Computed values

Compound  Symmetry  Theory  Remark  Relative energy vs. the Amm2 ordering with 100% heteroatomic pairs [meV per atom]
Rh5CrV2  Cm  OFR2  doubtful: it includes the strain energy of another functional's geometry  39.37